First-principles data

BEEF-vdW, on RPBE's structures gives a (110) slab of scandium zirconium nitride ScZrN<sub>2</sub> (P4/mmm) a ΔE<sub>ads</sub> of H* (DFT, BEEF-vdW) of 0.18 eV, a BEEF-vdW adsorption energy of OH of -1.31 eV and a difference in adsorption energies (H minus OH) at the BEEF-vdW level of 1.49 eV. BEEF-vdW, on RPBE's structures predicts that a (111) slab of lithium nickel germanide Li<sub>2</sub>NiGe (F-43m) (slab: large) has a ΔE<sub>ads</sub> of H* (DFT, BEEF-vdW) of -0.26 eV, a ΔE<sub>ads</sub> of N* (DFT, BEEF-vdW) of 0.38 eV and a difference in adsorption energies ΔE<sub>ads</sub>(H) − ΔE<sub>ads</sub>(N) at the BEEF-vdW level of -0.64 eV. BEEF-vdW, on RPBE's structures predicts that the (0001) intermetallic Pt<sub>3</sub>Cu<sub>5</sub> surface (P6<sub>3</sub>/mmc) (slab: large) has a ΔE<sub>ads</sub> of H* (DFT, BEEF-vdW) of -0.28 eV, a BEEF-vdW adsorption energy of CO of -1.29 eV and a difference in adsorption energies (H minus CO) at the BEEF-vdW level of 1.01 eV. BEEF-vdW, on RPBE's structures predicts that the (001) intermetallic Pd<sub>3</sub>Au<sub>3</sub>Zn<sub>2</sub>Al<sub>4</sub> surface (P1) has a ΔE<sub>ads</sub> of H* (DFT, BEEF-vdW) of 0.16 eV, a BEEF-vdW adsorption energy of CO of -0.67 eV and a difference in adsorption energies (H minus CO) at the BEEF-vdW level of 0.83 eV. BEEF-vdW, on RPBE's structures predicts that a (001) slab of barium niobium oxide BaNb<sub>7</sub>O<sub>9</sub> (P4/mmm) has a ΔE<sub>ads</sub> of H* (DFT, BEEF-vdW) of 0.37 eV, a BEEF-vdW adsorption energy of OH of -0.75 eV and a difference in adsorption energies (H minus OH) at the BEEF-vdW level of 1.12 eV. BEEF-vdW, on RPBE's structures gives the (101) surface of CaCu4Zn5In2 (P4/mbm) (slab: large) (remark: relaxed again to a volume 8% larger than its try's) a ΔE<sub>ads</sub> of H* (DFT, BEEF-vdW) of 0.11 eV. BEEF-vdW, on RPBE's structures gives a (001) slab of copper gold silicide Cu<sub>6</sub>Au<sub>3</sub>Si (C2/m) (slab: large) a ΔE<sub>ads</sub> of H* (DFT, BEEF-vdW) of 0.25 eV, a ΔE<sub>ads</sub> of O* (DFT, BEEF-vdW) of 1.75 eV and a difference in adsorption energies ΔE<sub>ads</sub>(H) − ΔE<sub>ads</sub>(O) at the BEEF-vdW level of -1.50 eV. BEEF-vdW, on RPBE's structures predicts that the (001) surface of HfVS3 (C2/m) (slab: large) has a ΔE<sub>ads</sub> of H* (DFT, BEEF-vdW) of 0.06 eV, a ΔE<sub>ads</sub> of N* (DFT, BEEF-vdW) of -0.06 eV and a difference in adsorption energies ΔE<sub>ads</sub>(H) − ΔE<sub>ads</sub>(N) at the BEEF-vdW level of 0.12 eV. BEEF-vdW, on RPBE's structures predicts that a (010) slab of titanium tantalum carbide Ti<sub>5</sub>TaC<sub>3</sub> (C2/m) has a ΔE<sub>ads</sub> of H* (DFT, BEEF-vdW) of -1.05 eV.